- ordered In0.25Ga0.5Al0.25Sb0.75As0.25 (Amm2, No. 38): r2SCANh (remark: doubtful: it includes the strain energy of another functional's geometry) mixing energy relative to InGa2AlSb4 and InGa2AlAs4 in the Amm2 structure 13.88 meV/atom